r²SCAN predicts that rhombohedral K3MoO3F3 [R3, rhombohedral] has a static dielectric constant of 6.6.